{"formula": "step in which adsorbed RuH2(PF3)4 and adsorbed H react to give adsorbed RuH(PF3)4 and adsorbed H2 on Ru(0001)", "xc": "harmonic transition-state theory on RPBE//rev-vdW-DF2", "remark": "an adsorbed state has a lower form, perhaps behind a barrier; only an estimate, as no saddle converged", "base-10 logarithm of the per-site forward rate constant in s⁻¹ at 200 °C and unit coverages": 6.2, "base-10 logarithm of the per-site forward rate constant in s⁻¹ at 300 °C and unit coverages": 7.3, "base-10 logarithm of the per-site forward rate constant in s⁻¹ at 400 °C and unit coverages": 8.0}
{"formula": "surface reaction CH3N(CH2)NH2_ads → CH3N(CH)NH2_ads + H_ads on single-crystal Co(0001)", "xc": "harmonic transition-state theory on optB88-vdW//rev-vdW-DF2", "remark": "the same calculation in rev-vdW-DF2 missed its lab check on barriers", "log₁₀ of the forward rate constant kf (s⁻¹) at 200 °C": 8.2, "log₁₀ of the forward rate constant kf (s⁻¹) at 300 °C": 9.1, "log₁₀ of the forward rate constant kf (s⁻¹) at 400 °C": 9.7, "log10 of the reverse reaction rate per site in s⁻¹ at unit coverages and 300 °C": 7.6}
{"formula": "surface reaction CH3NC(CH3)NCH2_ads → CH3NC(CH3)NCH_ads + H_ads on single-crystal Rh(111)", "xc": "harmonic transition-state theory on optB88-vdW//rev-vdW-DF2", "remark": "the same calculation in rev-vdW-DF2 missed its lab check on barriers", "log₁₀ of the forward rate constant kf (s⁻¹) at 200 °C": 6.4, "log₁₀ of the forward rate constant kf (s⁻¹) at 300 °C": 7.6, "log₁₀ of the forward rate constant kf (s⁻¹) at 400 °C": 8.4, "log10 of the reverse reaction rate per site in s⁻¹ at unit coverages and 300 °C": 7.1, "log10 of the reactive sticking probability at 300 °C": 0.0}
{"formula": "splitting of adsorbed CH2C(CH)CH into adsorbed CHC(CH)CH and one hydrogen adatom on the silicon-terminated (10-11) plane of hexagonal MoSi2", "xc": "harmonic transition-state theory on RPBE//rev-vdW-DF2", "remark": "a much lower path may exist", "log₁₀ of the forward rate constant kf (s⁻¹) at 200 °C": 2.8, "log₁₀ of the forward rate constant kf (s⁻¹) at 300 °C": 4.6, "log₁₀ of the forward rate constant kf (s⁻¹) at 400 °C": 5.8, "log10 of the reverse reaction rate per site in s⁻¹ at unit coverages and 300 °C": 5.5}
{"formula": "reaction Mo(PhEt)2* + O* → Mo(cyclo[C(CHCH3)CHCHCHCHCH])(PhEt)* + OH* on Mo(110)", "case": "PhEt: ethylbenzene", "xc": "harmonic transition-state theory on RPBE//rev-vdW-DF2", "base-10 logarithm of the per-site forward rate constant in s⁻¹ at 200 °C and unit coverages": -0.9, "base-10 logarithm of the per-site forward rate constant in s⁻¹ at 300 °C and unit coverages": 1.5, "base-10 logarithm of the per-site forward rate constant in s⁻¹ at 400 °C and unit coverages": 3.2, "log10 of the reverse reaction rate per site in s⁻¹ at unit coverages and 300 °C": -8.3}
{"formula": "the reaction SiOC(CH3)(CHC(CH3)(O))* → acac* + Si* on Ir(111)", "case": "acac: acetylacetonate", "xc": "harmonic transition-state theory on RPBE//rev-vdW-DF2", "log₁₀ of the forward rate constant kf (s⁻¹) at 200 °C": 6.8, "log₁₀ of the forward rate constant kf (s⁻¹) at 300 °C": 7.9, "log₁₀ of the forward rate constant kf (s⁻¹) at 400 °C": 8.6, "log10 of the reverse reaction rate per site in s⁻¹ at unit coverages and 300 °C": 9.2}
{"formula": "the reaction SiIOC(CH3)(CHC(CH3)(O))* → acac* + SiI* on Ni/Si-terminated NiSi(111)", "case": "acac: acetylacetonate", "xc": "harmonic transition-state theory on RPBE//rev-vdW-DF2", "remark": "the barrier may be too low, as DFT didn't follow the whole path", "log₁₀ of the forward rate constant kf (s⁻¹) at 200 °C": 10.3, "log₁₀ of the forward rate constant kf (s⁻¹) at 300 °C": 11.0, "log₁₀ of the forward rate constant kf (s⁻¹) at 400 °C": 11.5, "log10 of the reverse reaction rate per site in s⁻¹ at unit coverages and 300 °C": 3.1}
{"formula": "the reaction SiH2F* → SiH2* + F* on Ni-terminated δ-Ni2Si(100) (axes b < a < c)", "xc": "harmonic transition-state theory on RPBE//rev-vdW-DF2", "log₁₀ of the forward rate constant kf (s⁻¹) at 200 °C": -1.0, "log₁₀ of the forward rate constant kf (s⁻¹) at 300 °C": 1.5, "log₁₀ of the forward rate constant kf (s⁻¹) at 400 °C": 3.2, "log10 of the reverse reaction rate per site in s⁻¹ at unit coverages and 300 °C": 9.0}